First-principles data

We ran r²SCAN ΔSCF on r²SCAN+rVV10 geometries on a surface Ru atom (bonded to O and 9 Ru, and to 2 C of the adsorbate; 1.0 Å below the adsorbate-free surface's top heavy atom) beside intact adsorbed benzaldehyde on Ru(0001) with a quarter monolayer of atomic oxygen adsorbed at hcp hollows in a (2×2) arrangement (surface coverage 0.99 nm⁻²) (remark: its lab check passed, but had no case like this; a bond of the surface opens) and found that its core-level Ru 3d5/2 binding energy (from the Fermi level, calibrated to one measured line) is 280.00 eV, its core-level Ru 3d5/2 binding-energy shift (relative to the substrate's own line) is 0.01 eV, its initial-state part of the Ru 3d5/2 shift (relative to the substrate's own line) is 0.04 eV and its final-state (screening) part of the Ru 3d5/2 shift (relative to the substrate's own line) is -0.03 eV.